Computed values

compound  space group  case  functional  formation energy with the Fermi level at midgap [eV]
gallium aluminum antimonide (GaAlSb2)  R3m, #160  V_Al center, under the most favorable growth conditions for the defect  r2SCAN+rVV10 with HSE06 band edges  2.07
Na3SiSe4  P21/c, #14  N_Se center, lattice site 4e (0.48, 0.15, 0.22), growth environment where the defect forms most readily  r2SCAN+rVV10 with HSE06 band edges  2.74